Formula; Case; Functional; Remark; Defect-induced initial-state Al 2p CLS of a single atom at 4.9 Å from the centre of the defect [eV]; Defect-induced initial-state O 1s CLS of a single atom at 5.1 Å from the centre of the defect [eV]
bilayer of a-Al2O3 on top of a-SiO2; "O vacancy with added 2 H (charge +4; 2.4 Å into the amorphous Al2O3 from the interface; nearest its centre are H at 0.7 Å, O at 1.1 Å and Al at 2.0 Å) in a stack"; PBEsol on HSE06 geometries; "atoms' shifts narrowly missed their lab check; one small model of the interface; includes a wider rearrangement of the stack; an unsure alignment; atoms move off their sites; the passivant doesn't stay bonded at the defect"; 1.61; 1.17